{"compound": "gaseous BMe2", "system": "name: dimethylboron", "method": "ωB97M-V//ωB97X-D3(BJ)", "adiabatic ionisation potential (AIP) [eV]": 5.87}
{"compound": "gaseous IrCl2(OH)", "system": "name: dichloro(hydroxo)iridium", "method": "B2GP-PLYP-D3(BJ)//ωB97X-D3(BJ)", "remark": "not checked against measurements; a ground state's spin is unsure", "adiabatic ionisation potential (AIP) [eV]": 9.00, "electron affinity (adiabatic) [eV]": 2.84}
{"compound": "gaseous GeCl3(OtBu)", "system": "name: (tert-butoxy)trichlorogermane", "method": "ωB97M-V//ωB97X-D3(BJ)", "remark": "not checked against measurements; the ion is at best metastable", "adiabatic ionisation potential (AIP) [eV]": 9.67}
{"compound": "gaseous Co(CO)4", "system": "name: tetracarbonylcobalt", "method": "PBE0-D3(BJ)//ωB97X-D3(BJ)", "remark": "a ground state's spin is unsure", "adiabatic ionisation potential (AIP) [eV]": 7.42}